{"formula": "TlCaTiBr6", "sg": "C2/c", "xc": "r²SCAN+U+rVV10", "300 K effective density of valence-band states N_V [cm⁻³]": 2e+20, "VB1–VB2 splitting in the spin channel of the VBM [eV]": 0.00, "magnitude of the VBM offset between spin channels [eV]": 0.43}
{"formula": "Li2MgHg3", "sg": "P4/mmm", "xc": "DFT-r2SCAN", "(ρλ)_max (worst transport axis) [×10⁻¹⁶ Ω m²]": 11.0}
{"formula": "Cs2PbS2", "sg": "P21/c", "xc": "r²SCAN+rVV10 shifted to the HSE06 gap", "refractive index in the long-wavelength limit": 2.16, "electronic dielectric constant": 4.67, "real refractive index (589 nm)": 2.31, "static electronic birefringence": 0.139, "birefringence (λ = 589 nm)": 0.166, "absorption threshold for vertical transitions at α = 1 μm⁻¹ [eV]": 2.84}
{"formula": "ErZn12", "sg": "I4/mmm", "xc": "DFT-r2SCAN", "CIELAB lightness": 85, "CIELAB red-green coordinate a*": -2, "CIELAB b*": -5, "colour coordinate C* (CIELAB)": 5}
{"formula": "CeIrH6", "sg": "R-3m", "xc": "DFT-HSE06", "calculated electronic band gap [eV]": 3.4}
{"formula": "SrGa2As2O7", "sg": "R32", "xc": "r²SCAN shifted to the HSE06 gap", "refractive index in the long-wavelength limit": 1.75, "electronic dielectric constant": 3.06, "real refractive index (589 nm)": 1.78, "static electronic birefringence": 0.071, "birefringence (λ = 589 nm)": 0.079, "reciprocal dispersive power": 36}
{"formula": "LiPt", "sg": "P-6m2", "xc": "DFT-r2SCAN", "average Bader volume of Li [Å3]": 3.2, "average Bader volume of Pt [Å3]": 24.0}
{"formula": "Ta2AlB", "sg": "P63/mmc", "xc": "DFT-r2SCAN", "modulus of elasticity in shear [GPa]": 127, "Young's modulus E [GPa]": 309, "Poisson coefficient": 0.22, "density ρ [g cm⁻³]": 11, "hydrostatic bulk modulus [GPa]": 181, "universal elastic anisotropy (A_U)": 0.18}
{"formula": "Sr2In3Sn3", "sg": "Pmmm", "xc": "DFT-r2SCAN", "ε_2^inter(0.5 eV)": 114, "ε_2^inter(0.75 eV)": 56, "ε_2^inter(1 eV)": 35, "ε_2^inter(1.25 eV)": 29, "ε_2^inter(1.5 eV)": 23, "ε_2^inter(2 eV)": 15}
{"formula": "Rb2AgPu3O12", "sg": "R-3m", "xc": "r²SCAN+U", "rubidium 4p occupation number per atom": 6.0, "centre of gravity of the occupied Rb 4p states with respect to the top of the valence band [eV]": -9.48, "silver 4d occupation number per atom": 9.8, "centre of gravity of the occupied Ag 4d states with respect to the top of the valence band [eV]": -1.17, "plutonium 6d occupation number per atom": 1.6, "centre of gravity of the occupied Pu 6d states with respect to the top of the valence band [eV]": -3.69}
{"formula": "MgAuZn", "sg": "I4mm", "xc": "DFT-r2SCAN", "average Bader volume of Mg [Å3]": 5.7, "average Bader volume of Au [Å3]": 26.9, "average Bader volume of Zn [Å3]": 17.0}
{"formula": "YZr4Zn5", "sg": "P4/mmm", "xc": "DFT-r2SCAN", "density of states at the Fermi level [per eV per atom]": 0.43}
{"formula": "V3OF5", "sg": "C2/m", "xc": "r²SCAN+U", "distance between the nearest vanadium and oxygen atoms [Å]": 1.92, "distance between the nearest vanadium and fluorine atoms [Å]": 2.04}
{"formula": "Zn28In", "sg": "I-43m", "xc": "DFT-r2SCAN", "density of states at the Fermi level [per eV per atom]": 0.26}
{"formula": "KCaBeF5", "sg": "C2/c", "xc": "DFT-r2SCAN", "electron effective mass m_e* at 3° from the (001) normal [mₑ]": 0.61, "m_e* at 3° from a [mₑ]": 0.62, "m_e*[010] [mₑ]": 0.67}
{"formula": "PbGdAuTe3", "sg": "Cmcm", "xc": "r²SCAN+rVV10", "formation energy from the elements [eV atom⁻¹]": -0.8}